Computed values

compound; symmetry; system; functional; remark; result
SiMe3(NMe2) adsorbed on bare hexagonal La2O3(0001); -; coverage 0.83 per nm², intact; RPBE-D3//r²SCAN+rVV10; not checked against measurements; adsorption energy (negative if bound) -0.88 eV
gas-phase reaction Ir(EtCp)(CO)2 → Ir(EtCp)(CO) + CO; -; -; ωB97M(2)//PBE0-D3(BJ); "not checked against measurements; a ground state's spin is unsure"; reaction enthalpy at 298 K 295.0 kJ/mol
an isolated pair of neutral Li and Bi atoms; -; lowest electronic state found, relative to the separate atoms; scalar-relativistic MP2; not checked against measurements; "interaction energy (0.125 Å apart) 10160.4 eV; interaction energy (0.15 Å apart) 7206.2 eV; interaction energy (0.2 Å apart) 4021.0 eV; interaction energy (0.25 Å apart) 2503.7 eV; interaction energy (0.3 Å apart) 1666.1 eV; interaction energy (0.35 Å apart) 1148.5 eV"
SiOCH3(ads) on HfSi(210) (Si-term., b < c < a); -; -; RPBE//rev-vdW-DF2; the same calculation in rev-vdW-DF2 missed its lab check; formation energy (against CH4(g), H2O(g), SiH4(g) and H2(g)) 0.78 eV
Cu2Al3; P-3m1, #164; Cu interstitial; PBEsol + defect scattering theory; not checked against measurements; residual resistivity in the dilute limit (averaged over directions) 3.74 μΩ cm per at.%
fcc Ca; -; (001)-oriented single crystal, current direction [110], completely diffuse boundary scattering at the surfaces; r²SCAN + a Boltzmann size-effect model; -; "thin-film resistivity at 295 K (5 nm thick) 20.8 μΩ cm; thin-film resistivity at 295 K (10 nm thick) 14.0 μΩ cm; thin-film resistivity at 295 K (20 nm thick) 10.1 μΩ cm"
bare Cu(111); -; "reaction SiH3(NiPr2) → C6H16NSi* + H* (by C-H scission; SiH3(NiPr2) = (diisopropylamino)silane) at a full inhibitor layer of butanethiol (bound by BuSH → C4H9S* + ½ H2; 6.1 per nm²), less one molecule per cell,, 1.48 nm² cell"; r²SCAN+rVV10; not checked against measurements; "transition-state energy (relative to the separated reactants) 2.26 eV; activation barrier (from the adsorbed state) 2.80 eV; shift of the transition-state energy by the inhibitor (inhibited less uninhibited surface, each at its best site) 2.41 eV"
the reaction Co(CH2CHCH)* → Co* + CH2CHCH* on Al/Co-terminated CoAl(110); -; -; harmonic transition-state theory on RPBE//rev-vdW-DF2; the program warned about an electronic state; "log10 of the forward rate constant in s⁻¹ (200 °C) 9.0; log10 of the forward rate constant in s⁻¹ (300 °C) 9.6; log10 of the forward rate constant in s⁻¹ (400 °C) 10.1"
bare W(110); -; "Cl atom (in Cl4Ta; bonded to Ta, and to W of the surface; one of 3 alike) of reacted TaCl5 (split into Cl4Ta (on W) and Cl (on W)), coverage 0.88 per nm²"; r²SCAN ΔSCF on r²SCAN+rVV10 geometries; "not checked against measurements; other products may be lower"; "core-level Cl 2p3/2 binding-energy shift (relative to Cl bonded to Ta in gaseous TaCl5, the mean over its unlike such atoms, after adding the adsorbate-free surface's work function) -2.11 eV; initial-state part of the Cl 2p3/2 shift (relative to Cl bonded to Ta in gaseous TaCl5, the mean over its unlike such atoms, after adding the adsorbate-free surface's work function) 0.24 eV; final-state (screening) part of the Cl 2p3/2 shift (relative to Cl bonded to Ta in gaseous TaCl5, the mean over its unlike such atoms, after adding the adsorbate-free surface's work function) -2.35 eV"
amorphous-phase InGaZnO4; -; "Zn atom (bonded to 4 O; 3.83 Å from the defect) (the lower in coupling of 2 such) at an O vacancy holding two H (charge +2; as one H on metal and a hydroxyl; the missing O was bonded to 3 In and 1 Ga; nearest metals In at 2.1 Å, In at 2.2 Å, Ga at 2.3 Å, In at 2.4 Å and Ga at 3.4 Å)"; DFT-r2SCAN; "such values missed their lab check; a learned potential made the glass"; "quadrupole coupling C_Q of ⁶⁷Zn 22.5 MHz; field-gradient asymmetry η 0.55"
the gas-phase reaction CuCp2 + H2O → CuCp(OH) + CpH; -; -; ωB97M-V//PBE0-D3(BJ); not checked against measurements; "reaction enthalpy at 298 K 56.7 kJ/mol; Gibbs energy of reaction at 298 K and 1 bar 51 kJ/mol; Gibbs energy of reaction at 500 K and 1 bar 45 kJ/mol; Gibbs energy of reaction at 700 K and 1 bar 39 kJ/mol"
ZrB2; P6/mmm, #191; substitutional Ni on the B site, rich conditions defined by equilibrium with the elemental solids or by vacancy formation energies falling to zero, other intermetallic or compound phases disregarded; RPBE on r²SCAN geometries; "not checked against measurements; may not be converged with the cell's size"; "solution energy (Zr-rich, Ni from bulk Ni) 0.51 eV; solution energy (B-rich, Ni from bulk Ni) 2.00 eV"
intermediate of the gas-phase ligand exchange Mo(CH2CHCH2)Cp(CO)2 + AlCl3 → Mo(CH2CHCH2)Cl(CO)2 + AlCpCl2; -; total spin 0, having both the existing and the new bonds; ωB97X-D3(BJ); -; "Mo-C distance (bond that the reaction breaks) 2.63 Å; Mo-C Mayer bond order (bond that the reaction breaks) 0.56; Al-Cl distance (bond that the reaction breaks) 2.18 Å; Al-Cl Mayer bond order (bond that the reaction breaks) 0.84; Mo-Cl distance (bond that the reaction forms) 2.58 Å; Mo-Cl Mayer bond order (bond that the reaction forms) 0.46"
amorphous Al2O3 with 7.2 OH/nm²; -; "reaction [C6H5N]H* + Hf(NMe2)4 → [C6H5N]Hf(NMe2)3* + HNMe2 (Hf(NMe2)4 = tetrakis(dimethylamido)hafnium) at a full inhibitor layer of aniline (bound by aniline + OH* → C6H6N* + H2O; 4.5 per nm²), surface cell area 1.11 nm², p = 10 Pa"; transition-state theory on ωB97M-V//r²SCAN+rVV10; "not checked against measurements; from a constrained structure, not a true saddle; one patch of a glass that a learned potential made; the final products' energy is unknown; the slab has a lower form; with estimated vibrations"; "log10 of the net rate per site in s⁻¹, ignoring competing reactions (150 °C) -54.4; log10 of the net rate per site in s⁻¹, ignoring competing reactions (250 °C) -45.0; log10 of the net rate per site in s⁻¹, ignoring competing reactions (350 °C) -38.6"
θ-CuAl2 (101)[010] STGB with interstitial C; -; solute concentration at the boundary of 1 atom/0.92 nm²; RPBE; "not checked against measurements; a lower structure of the clean boundary exists"; segregation energy from an interstitial site in bulk CuAl2 (negative if bound) (most stable site) -0.62 eV
gas-phase protolysis CoCp(CO)2 + HCl → CoCl(CO)2 + CpH; -; -; ωB97M-V//ωB97X-D3(BJ); -; "Eckart tunneling factor at the highest transition state (100 °C, triplet path) 1; Eckart tunneling factor at the highest transition state (200 °C, triplet path) 1; Eckart tunneling factor at the highest transition state (300 °C, triplet path) 1; Eckart tunneling factor at the highest transition state (400 °C, triplet path) 1"
gas-phase oxidative addition Ru(acac)2(CO) + NH3 → RuH(acac)2(NH2)(CO); -; acac: acetylacetonate; r²SCAN-D4//ωB97X-D3(BJ); "the same calculation in ωB97M-V missed its lab check on transition metals' reaction enthalpies; a species has a lower, rearranged form; the path may end in a higher isomer of the product"; reaction enthalpy at 298 K 79.8 kJ/mol
amorphous SiO2 with 4.1 OH groups/nm²; -; "Ga atom (in C2H5Ga; bonded to C, and to 2 O of the surface) of the adsorbed product of the step O-H* + O-GaEt2* → (O)2GaEt* + C2H6 (earlier: GaEt3 binds at O-H and loses Et as C2H6), coverage = 0.69/nm2"; r²SCAN+rVV10; "one small patch, and a learned potential made the glass; the surface is metastable, as it has a lower form; the product may have lower forms"; "bond length Ga-C 1.93 Å; shortest bond length Ga-O (to the surface) 1.79 Å; longest bond length Ga-O (to the surface) 1.80 Å; height above the adsorbate-free surface's top heavy atom 0.1 Å"
co-substituted orthorhombic HfO2 (space group Pbcn, No. 60) with cation-site occupancies of 6.25% Al and 3.12% Si and 1.56% of the O sublattice unoccupied to balance the charge; -; zero stress, one Hf29Al2SiO63 special quasirandom structure (SQS); HSE06 on r²SCAN+rVV10 geometries; not checked against measurements; energy relative to the polar Pca21 phase 3.1 meV per formula unit
the reaction SiIOC(CH3)(CHC(CH3)(O))* → SiOC(CH3)(CHC(CH3)(O))* + I* on Ni/Si-terminated NiSi(111); -; -; r²SCAN+rVV10//rev-vdW-DF2; the same calculation in rev-vdW-DF2 missed its lab check; activation barrier from the adsorbed reactant 0.47 eV
Mo at the (11-24)[1-100] symmetric tilt grain boundary in hcp Ru; -; substituting for Ru, 3.1 solute atoms per nm²; r²SCAN + Landauer transport; "this method missed its lab check on pure metals' clean boundaries; may not be converged"; "specific resistance added to the clean boundary's 0.004 fΩ m²; specific resistance 0.746 fΩ m²; mean electron reflection probability 56.8 %; Landauer conductance per area 0.7610 ×10¹⁵ S/m²"
the gas-phase reaction P(OEt)3 + H2O → P(OH)(OEt)2 + EtOH; -; -; transition-state theory on r²SCAN-D4//PBE0-D3(BJ); "not checked against measurements; the barrier from the reactants' complex may be much higher"; "log10 of the rate per molecule in s⁻¹ under 100 Pa of the co-reactant (200 °C) -13.8; log10 of the rate per molecule in s⁻¹ under 100 Pa of the co-reactant (300 °C) -11.0; log10 of the rate per molecule in s⁻¹ under 100 Pa of the co-reactant (400 °C) -9.0"
reaction Mo((CH3)3CN)2(CH3NCH2)(N(CH3)2)* → Mo((CH3)3CN)2(N(CH3)2)* + CH3NCH2* on Mo/N-terminated β-Mo2N(001); -; -; optB88-vdW//rev-vdW-DF2; "the same calculation in rev-vdW-DF2 missed its lab check; the program warned about an electronic state; no saddle, and the path may rise further"; energy of the proposed path's top above the adsorbed reactant 0.16 eV
baddeleyite-type HfO2; -; substitutional Os on the Hf site, total spin moment of 0 μB in the -2 charge state and 1 μB in the -3 charge state; DD-r²SCAN; "a lower electronic state was found; one charge is never the lowest (negative U); one vibration describes it poorly; from an extrapolated curve; such barriers missed their lab check, and real ones can be far lower"; Marcus capture barrier (electron capture at charge -2) 0.22 eV